Computed values

[r2SCAN] amorphous In-Zn oxide (In:Zn = 2:1), In atom (bonded to 6 O; 3.85 Å from the defect) at an O vacancy holding two H (charge 0; as two H on metals; the missing O was bonded to 4 In; nearest metals In at 2.1 Å, In at 2.2 Å, In at 2.7 Å, In at 3.0 Å and In at 3.5 Å) (remark: such values missed their lab check, which had only other elements; a learned potential made the glass; the structure isn't a minimum in HSE06): ¹¹⁵In quadrupole coupling C_Q (eQV_zz/h) = -262 MHz, quadrupole asymmetry parameter η = 0.72
[LAK on r2SCAN geometries] amorphous In-Ga-Zn oxide (In:Ga:Zn = 4:1:1), In atom (neighbours O at 2.08, 2.11, 2.17, 2.21 and 2.25 Å; nearest metal Zn at 3.15 Å; 2.44 Å from the defect) at an O vacancy (charge +2; the missing O was bonded to 3 In and 1 Zn; nearest metals Zn at 2.1 Å, In at 2.4 Å, In at 2.7 Å, In at 2.8 Å and Ga at 3.2 Å) (remark: such values missed their lab check, which had only other elements; a learned potential made the glass; includes a lasting rearrangement of the glass): ¹¹⁵In quadrupole coupling C_Q (eQV_zz/h) = 304 MHz, quadrupole asymmetry parameter η = 0.33
[LAK on r2SCAN geometries] InGaZnO4 with an amorphous structure, In atom (bonded to 6 O; 3.60 Å from the defect) at an O vacancy holding two H (charge +2; as one H on metal and a hydroxyl; the missing O was bonded to 2 Ga and 1 Zn; nearest metals Ga at 1.8 Å, Ga at 1.9 Å, Zn at 2.5 Å, Zn at 3.9 Å and Ga at 3.9 Å) (remark: such values missed their lab check, which had only other elements; a learned potential made the glass): ¹¹⁵In quadrupole coupling C_Q (eQV_zz/h) = -122 MHz
[r2SCAN] amorphous In2O3, In atom (bonded to 6 O; 3.60 Å from the defect) at an O vacancy (charge +2; the missing O was bonded to 3 In; nearest metals In at 2.2 Å, In at 2.4 Å, In at 2.6 Å, In at 3.2 Å and In at 3.6 Å) (remark: such values missed their lab check, which had only other elements; a learned potential made the glass): ¹¹⁵In quadrupole coupling C_Q (eQV_zz/h) = 218 MHz, quadrupole asymmetry parameter η = 0.58